First-principles data

* the gas-phase reaction HfI4 + HOSiH2OSiH2OH → Hf(OSiH2OSiH2OH)I3 + HI, path: proton relay through the neighboring OH; second reactant: a molecular model of a pair of neighbouring silanols; surface modeled: silica: PBE0-D3(BJ)//ωB97X-D3(BJ) (remark: not checked against measurements; the direct proton transfer may be lower) ΔHTS (298 K, singlet, step 1 of 2, vs. separated reactants) -30.2 kJ/mol